Formula, Symmetry, Functional, Remark, Result
MgZnGa4O8, F-43m, SevenNet-0+D3(BJ) (machine-learned potential), -, polycrystalline longitudinal elastic wave velocity v_l 6.823 km/s; polycrystalline shear wave velocity 3.438 km/s; Debye characteristic temperature from elastic data 522.6 K
hexagonal close-packed Ge, -, DFT-PBE, doubtful, average electron speed at the Fermi level 12.88 10⁵ m/s